Calculated properties

We ran PBE on a Ba-for-Cs substitution (BaCs) in CsI3 (#62) (doped with 25% barium) and found that its mean dopant–neighbour distance over the 10 closest atoms is 3.820 Å and its relative change in volume per atom is -2.137 %.
We ran PBEsol on a Pb-for-In substitution (PbIn) (site 1 of 2) in CaIn2Si2 (#99) (doped with 12.5% lead) and found that its mean dopant–neighbour distance over the 10 closest atoms is 3.307 Å and its relative change in volume per atom is -0.060 %.